First-principles data

SrIr2O6 (space group P-31m, #162), applied [11-20]–[1-100] shear of +1.8% by PBEsol -> mean distance to the closest neighbouring atom 2.011 Å, d_min(Ir–first shell) 1.946 Å, longest Ir–neighbour distance in the first coordination sphere 1.953 Å
Sn3S2Se (space group Immm, #71), constrained to the Pb3S2Se lattice by PET-MAD-S 1.6 (machine-learned potential) (remark: without LO-TO splitting) -> ω_max(Γ) 157 1/cm